Simulation summary

strained cells' stresses (r2SCAN+rVV10) run on NaInSb2 (P-421m), temperature: 600, bands: hse06, carriers: electrons, doping: 19 finished: longitudinal modulus, as AMSET was given it = 41 GPa
perturbation theory (r2SCAN) run on Sn3Te2Se (Pnma), temperature: 900, bands: hse06, carriers: holes, doping: 19 finished: electronic permittivity, as AMSET was given it = 18.8